Simulation summary

We ran r²SCAN+rVV10 on hexagonal La$_{2}$O$_{3}$(0001) + 1.7 HCl/nm² (adsorbed on the bare surface) (1.20 nm² cell) and found that its change in vacuum level on surface modification, aligned to the potential in the slab interior is 0.38 eV.
We ran RPBE on r²SCAN geometries on Ni substituting for Ti at the I2 intrinsic stacking fault on (0001) in Ti (P6$_{3}$/mmc) (remark: not checked against measurements) and found that its E$_{seg}$ at the site nearest the fault plane, negative for binding is -0.070 eV and its segregation energy at the lowest-energy site near the fault (negative = bound) is -0.145 eV.
We ran HSE06 ΔSCF on r²SCAN geometries on the (N$_{\mathrm{O}}$–Ti$_{\mathrm{In}}$) defect complex in bixbyite In$_{2}$O$_{3}$ (charge 0, on the In site with 6 O at 2.13 to 2.23 Å, atom: N with 1 Ti at 1.86 Å and 3 In at 2.22 to 2.25 Å, part of the defect) (remark: such values missed their lab check) and found that its N 1s core-level shift with respect to N_O in the -1 charge state is 0.66 eV.
When an isolated Ta adatom on Au(111) under 1.5% biaxial tensile strain is calculated with transition-state theory on r²SCAN+rVV10 (remark: not checked against measurements; the adatom is metastable, as it's lower once it enters or rearranges the surface; the prefactor is assumed, and may be tenfold off; only a scale, as the barrier is under 3 kT), the per-path rate constant for hopping in the lowest-barrier direction at 400 °C is 1.2e+12 s⁻¹.
We ran r²SCAN+rVV10 on an N atom (bonded to 2 C and Si, and to Ti of the surface; one of 2 alike) of intact adsorbed SiH(NMe2)3 on bare anatase TiO2(101) (coverage 0.86 per nm²) (remark: at best metastable, as a reacted form is lower) and found that its N-C bond distance is 1.49 Å, its N-Si bond distance is 1.81 Å, its nitrogen–titanium bond distance to the surface is 2.39 Å and its z − z(top heavy atom of the adsorbate-free surface) is 1.7 Å.
When anatase TiO2 with 1 Al for Ti and 1 V for Ti in 16 formula units (lowest arrangement found, stress-free, space group Pm, the ideal anatase cell's axes a ≤ b) is calculated with PBEsol (remark: not checked against measurements; the cell is polar, so this may be a frozen ferroelectric's response; includes local shifts around the defects), the P$_{ion}$ (formal charges) is 3.2 μC cm⁻².
When a Re$_{\mathrm{Cd}}$ center in cubic CdTe (net spin 4 μB at charge +1 and 5 μB at charge 0, in a metastable form at charge +1) is calculated with HISS (remark: from an extrapolated curve; such barriers missed their lab check, and real ones can be far lower), the ΔE$_{b}$ for hole capture, q = 0 (classical, from potential energy curves along the configuration coordinate) is 0.06 eV.
When the reaction HBr(g) → HBr(surface, split or whole) on initially adsorbate-free monoclinic ZrO$_{2}$(001) (restructured, HBr uptake of 0.9 molecules nm⁻²) (1.07 nm² cell) is calculated with r²SCAN+rVV10 (remark: not checked against measurements), the coverage-averaged reaction energy, 0 → this coverage is -2.89 eV.
We ran DD-RSH-CAM on an Ir$_{\mathrm{Mo}}$ center in 2H-MoTe$_{2}$ (P6$_{3}$/mmc) (remark: a charge may not be stable; a further charge may be stable) and found that its highest stable charge q is 1 e.
When the reaction In* + 3 F* + 2 H2O(g) → In vacancy + InF(OH)2(g) + 2 HF(g) at a top In atom (originally bonded to 6 F) on InF3(01-12) (1.17 nm² cell) is calculated with HSE06-D3(BJ)//r²SCAN+rVV10 (remark: r2SCAN+rVV10 missed its lab check on which materials etch), the overall reaction energy, normalised to the number of atoms removed is 5.32 eV.
We ran r2SCAN on Na diffusing interstitially in W$_{2}$C (P-31m) and found that its Bader charge on Na in the most stable configuration is 0.70 e, its magnetic moment of Na in the lowest-energy state is 0 μ_B, its relaxation volume in the lowest-energy state is 12.8 Å3, its shortest Na-C distance in the lowest-energy state is 2.31 Å and its shortest Na-W distance in the lowest-energy state is 2.43 Å.
When one additional Cl atom incorporated in an amorphous W$_{36}$Si$_{14}$N$_{50}$ matrix (in one cell, at the most stable site, with nearby atoms W 2.51, N 2.67, N 2.69, W 2.72, N 2.82 Å away) is calculated with r2SCAN (remark: a learned potential made the glass), the Cl vibrational frequency (frozen host, lowest of three modes) is 151 cm-1, the partial-Hessian vibrational frequency (only the Cl atom displaced, middle of three modes) is 233 cm-1 and the frequency of the highest of three localized Cl vibrations with the host held fixed is 273 cm-1.